550 °C-annealed GaP with a GaAs content of 38% and beryllium doping of 10^19.3 cm⁻³ (growth conditions: 720 °C, anion share 1, 10^−1 bar hydrogen) by r2SCAN (remark: in holes, at the solubility limit) -> log10 of the doping limit per cm³ 19.01
cubic Ag3PO4 by a fit to the RPA's screening (on r2SCAN's bands) -> inverse range of the screening 1.42 Å⁻¹
ThN2H2 (space group P21/m) by r2SCAN+rVV10 -> density 7.79 g/cm³, energy above competing phases -15 meV/atom, cohesive energy 5.22 eV/atom [measured: ThN2H2 (R-3m): density = 7.01 g/cm³ (powder, X-ray density)]
CuZnTe2(110) surface (space group I-42d) by DFT-PBE -> surface energy 0.30 J/m²